Calculated properties

Si2COS (Cc), -2.4% [010] uniaxial strain / PBE0@PBE / computed lowest direct band-gap energy E_dir 4.727 eV
Bi2CrNiO6 (P4mm) / PBEsol / E_form -1.32 eV atom⁻¹
Fe3NiB2 (Cmcm), biaxial ε_∥ = +1%, (001) plane / r2SCAN / density of states N(E) averaged over approximately E_F ± 0.4 eV 0.490 states/eV per atom / spin polarisation near the Fermi level -41.64 % / max. atomic spin moment m_s 2.558 μB / energy relative to the unstrained structure 2.308 meV/atom / mean in-plane normal stress in the tension-positive convention 3.908 GPa
TiWC (P3m1) / PBEsol / E_form -0.52 eV atom⁻¹